hydroxylated (010) surface of β-Ga₂O₃ with OH densities of 5.8 nm⁻² (terminal) and 5.8 nm⁻² (bridging), surface O atom (bonded to 2 Ga, and to Al of the adsorbate; 1.8 Å below the adsorbate-free surface's top heavy atom) beside the adsorbed product of the step O-H* + AlMe3 → O-AlMe2* + CH4, adsorbed at an areal density of 0.73/nm²
functional: r2SCAN on r2SCAN+rVV10 geometries
remark: the product may have lower forms
Bader charge of O (ground state): -1.39 e
Bader charge of O (with the core hole, counting its charge): -0.82 e

monoclinic ZrO2 in P21/c, F on O's site next to Sc on Zr's site, charge 0, on the O site with 3 Zr at 2.05 to 2.16 Å
functional: DFT-r2SCAN
Bader charge of O (one atom 5.1 Å from the defect's centre): -1.35 e

clean (0001)-oriented α-Al₂O₃ surface, surface O atom (bonded to 5 Al; 2.2 Å below the adsorbate-free surface's top heavy atom; one of 2 alike) beside the adsorbed product of the step SiH3* → SiH2* + H* (earlier: SiH3(NiPr2) dissociates at its bond to NiPr2), adsorbed at an areal density of 0.73/nm²
functional: r2SCAN on r2SCAN+rVV10 geometries
remark: the product may have lower forms
Bader charge of O (ground state): -1.70 e
Bader charge of O (with the core hole, counting its charge): -0.99 e
range of the initial-state O 1s shifts over the like atoms (highest less lowest): 0.27 eV

monoclinic HfO₂, carbon-magnesium pair (C_{O}–Mg_{Hf}), defect charge -2, O site with CN = 3, host d(O–Hf) = 2.04–2.14 Å
functional: DFT-r2SCAN
Bader charge of O (one atom 2.9 Å from the defect's centre): -1.29 e
Bader charge of O (one atom 3.0 Å from the defect's centre): -1.17 e
Bader charge of O (mean over 2 atoms 3.3 Å from the defect's centre): -1.34 e
Bader charge of O (one atom 3.5 Å from the defect's centre): -1.35 e
Bader charge of Hf (one atom 3.6 Å from the defect's centre): 2.55 e
Bader charge of O (mean over 2 atoms 3.8 Å from the defect's centre): -1.37 e

dehydrated a-SiO₂ surface carrying free OH groups (1.4 per nm²) alongside strained, exposed Si atoms, surface O atom (bonded to 2 Si, and to Hf of the adsorbate; 0.5 Å below the adsorbate-free surface's top heavy atom) beside intact adsorbed HfCp2Cl2, adsorbed at an areal density of 0.69/nm²
functional: r2SCAN on r2SCAN+rVV10 geometries
remark: one small patch, and a learned potential made the glass; the surface is metastable, as it has a lower form
Bader charge of O (ground state): -1.53 e
Bader charge of O (with the core hole, counting its charge): -0.92 e

hexagonal La₂O₃ in P3̄m1, zirconium-hydrogen pair (Zr_{La}–Hᵢ), defect charge 0, O site with CN = 4, host d(O–La) = 2.37–2.45 Å
functional: DFT-r2SCAN
Bader charge of O (one atom 1.2 Å from the defect's centre): -1.37 e
Bader charge of La (one atom 1.9 Å from the defect's centre): 2.07 e
Bader charge of O (one atom 2.0 Å from the defect's centre): -1.36 e
Bader charge of O (mean over 2 atoms 2.8 Å from the defect's centre): -1.38 e
Bader charge of O (mean over 2 atoms 3.1 Å from the defect's centre): -1.35 e
Bader charge of La (mean over 3 atoms 3.3 Å from the defect's centre): 2.08 e

bare anatase TiO2(101), O atom (bonded to C, and to Ti of the surface) of intact adsorbed acetic acid, coverage 0.86 per nm²
functional: r2SCAN on r2SCAN+rVV10 geometries
Bader charge of O (ground state): -1.25 e
Bader charge of O (with the core hole, counting its charge): -0.73 e
adsorbate's gain of Bader electrons with the core hole (which overstates the charge transfer): 0.16

bare θ-TaN(0001), ending in Ta, O atom (in C2H5O; bonded to C, and to 3 Ta of the surface) of reacted EtOH (split into C2H5O (on Ta) and H (on Ta)), adsorbed at an areal density of 1.12/nm²
functional: r2SCAN on r2SCAN+rVV10 geometries
remark: the surface is metastable, as it has a lower form; other products may be lower
Bader charge of O (ground state): -1.23 e
Bader charge of O (with the core hole, counting its charge): -0.77 e
adsorbate's gain of Bader electrons with the core hole (which overstates the charge transfer): 0.43

bixbyite In₂O₃, aluminum-tungsten pair (Al_{In}–W_{In}), defect charge +3, In site with CN = 6, host d(In–O) = 2.13–2.23 Å
functional: DFT-r2SCAN
Bader charge of O (one atom 2.9 Å from the defect's centre, the higher in value of 2 sorts there): -1.20 e
Bader charge of In (one atom 2.9 Å from the defect's centre): 1.94 e
Bader charge of In (one atom 3.1 Å from the defect's centre): 1.94 e
Bader charge of O (one atom 3.2 Å from the defect's centre): -1.43 e
Bader charge of O (one atom 3.5 Å from the defect's centre): -1.19 e
Bader charge of O (one atom 3.6 Å from the defect's centre): -1.36 e

rhombohedral perovskite LaAlO₃, nitrogen-hydrogen pair (N_{O}–Hᵢ), net charge 0 e
functional: DFT-r2SCAN
Bader charge of O (mean over 2 atoms 3.1 Å from the defect's centre): -1.55 e
Bader charge of La (one atom 4.8 Å from the defect's centre): 2.15 e
Bader charge of O (one atom 5.1 Å from the defect's centre): -1.55 e

fluorinated wurtzite ZnO(101̄0) with 11.9 F per nm², O atom (bonded to H and C, and to Zn of the surface; donating an H bond to O) of intact adsorbed EtOH, adsorbed at an areal density of 0.75/nm²
functional: r2SCAN on r2SCAN+rVV10 geometries
remark: the surface is metastable, as it has a lower form
Bader charge of O (ground state): -1.24 e
Bader charge of O (with the core hole, counting its charge): -0.76 e
adsorbate's gain of Bader electrons with the core hole (which overstates the charge transfer): 0.21

hydroxylated rutile SnO2(110), with 4.7 terminal OH and 4.7 bridging OH per nm², surface O atom (bonded to H and Sn, and to Ga of the adsorbate; level with the adsorbate-free surface's top heavy atom; one of 2 alike) beside the adsorbed product of the step O-H* + O-GaMe2* → (O)2GaMe* + CH4 (earlier: GaMe3 binds at O-H and loses Me as CH4), coverage 0.78 per nm²
functional: r2SCAN on r2SCAN+rVV10 geometries
remark: the product may have lower forms
Bader charge of O (ground state): -1.26 e
Bader charge of O (with the core hole, counting its charge): -0.87 e
range of the initial-state O 1s shifts over the like atoms (highest less lowest): 0.14 eV